We ran r²SCAN on karrooite (magnesium dititanate) in Cmcm, No. 63 and found that its bulk over shear modulus is 2.25, its longitudinal sound speed is 8.80 km/s, its transverse sound speed is 4.65 km/s, its mean sound speed is 5.20 km/s, its Debye temperature is 689 K and its minimum lattice thermal conductivity is 2.0 W/(m K).

When Ag2CdSiSe2S2 in C2, No. 5 is calculated with r²SCAN, the mean electron mass is 0.18 m_e.

We ran r²SCAN on Sc3Ni2Al in Fd-3m, No. 227 and found that its net moment is 0.0 μB/atom.

When Rb2CaGeBr6 in Fm-3m, No. 225 is calculated with r2SCAN+rVV10 shifted to the HSE06 gap, the onset of direct absorption at 10 per μm is 4.30 eV, the direct absorption at 589 nm is 0.00 per μm and the efficiency of an ideal solar cell 0.5 μm thick by direct absorption is 0.0 %.

We ran r²SCAN on Au3Ga in I4/mcm, No. 140 and found that its volume is 17 Å³/atom.

We ran r2SCAN+U on CsBe2MoF8 in R-3 and found that its mean Bader basin volume (Cs) is 36.9 Å³, its mean Bader basin volume (Be) is 1.3 Å³, its mean Bader basin volume (Mo) is 12.7 Å³ and its mean Bader basin volume (F) is 15.8 Å³.

We ran r²SCAN on Pt4Cu3B3 in I-43d and found that its bulk modulus is 223 GPa.

When C20H12Cd3N14S6 in P-1, No. 2 is calculated with r2SCAN+rVV10 shifted to the HSE06 gap, the onset of direct absorption at 1 per μm is 3.35 eV, the calculated onset above band gap is 0.07 eV, the onset of direct absorption at 10 per μm is 4.03 eV, the direct absorption at 589 nm is 0.00 per μm and the efficiency of an ideal solar cell 0.5 μm thick by direct absorption is 1.9 %.

We ran r²SCAN on Sc10Sn3Bi3 in P-62m, No. 189 and found that its elastic constant (C11) is 147 GPa, its elastic constant (C12) is 55.5 GPa, its elastic constant (C13) is 31.5 GPa, its elastic constant (C33) is 129 GPa and its elastic constant (C44) is 43.4 GPa.

We ran r2SCAN+rVV10 on C18H17NO2S in P21, No. 4 and found that its field gradient Vzz (N) is -7.75 ×10²¹ V/m², its field gradient's asymmetry (N) is 0.31, its quadrupole coupling size (N) is 3.83 MHz, its highest NQR line (N) is 3.17 MHz, its field gradient Vzz (S) is -27.1 ×10²¹ V/m² and its field gradient's asymmetry (S) is 0.60.

We ran r2SCAN+rVV10 on C22H4F10N4O2 in P-1 and found that its electron mass (at 11° from [011]) is 0.66 m_e and its electron mass (at 18° from [01−1]) is 2.4 m_e.

When Ni2TiO4 in Fd-3m is calculated with r2SCAN+U, the field gradient Vzz (Ni) is -0.31 ×10²¹ V/m², the field gradient's asymmetry (Ni) is 0.00, the quadrupole coupling size (Ni) is 1.21 MHz, the highest NQR line (Ni) is 0.603 MHz, the field gradient Vzz (Ti) is 0.00 ×10²¹ V/m² and the field gradient Vzz (O) is 1.89 ×10²¹ V/m².

When C10H12ClN3O in P-1, No. 2 is calculated with HSE06, the calculated least direct gap is 4.17 eV and the calculated band gap with spin-orbit coupling is 4.13 eV.

When Rb2VIBr5 in Imm2, No. 44 is calculated with r2SCAN+U+rVV10, the nearest neighbours (V–Br) is 2.47 Å, the nearest neighbours (V–I) is 2.75 Å, the nearest neighbours (Rb–I) is 3.67 Å and the nearest neighbours (Rb–Br) is 3.68 Å.

When Ra2NiNpO6 in Fm-3m, No. 225 is calculated with r2SCAN+U, the net moment is 0.3 μB/atom.

We ran r²SCAN on Zr3Ir2CuZnGa2 in Amm2, No. 38 and found that its unscreened plasma energy of free electrons is 3.15 eV, its least unscreened plasma energy over polarisations is 1.64 eV, its lowest plasmon is 15.72 eV, its sunlight absorbed by an opaque piece is 43 %, its daylight through a 10 nm film is 21 % and its width of hyperbolic range is 0.15 eV.